First-principles data

r²SCAN run on NaTl-type NaIn finished: ħω_p (intraband, unscreened) = 2.93 eV, energy of the lowest plasmon mode = 10.45 eV, solar absorptivity of the opaque material = 38 %, fraction of daylight transmitted by a 10-nm-thick film = 10 %, average interband ε₂ between 800 and 2500 nm = 26
r2SCAN+U shifted to the HSE06 gap run on CaV3O8 (C2/m) finished: calculated excess of the optical onset over the energy gap = 0.71 eV, optical absorption edge at 10 μm⁻¹ (direct transitions only) = 4.27 eV, optical absorption coefficient for vertical transitions at a wavelength of 589 nm = 0.00 per μm, ideal PCE at 0.5 μm absorber thickness (direct transitions only) = 2.9 %
r²SCAN run on BaCa2(PO4)2 (R-3) finished: conduction-band effective mass = 2.10 m₀
r2SCAN+rVV10 run on VCl5 (P-1) finished: G = 8.1 GPa, modulus of elasticity = 20.6 GPa, Poisson coefficient = 0.27, density = 2.69 g/cm^3, modulus of hydrostatic compression = 14.9 GPa, elastic anisotropy index Aᵁ = 0.52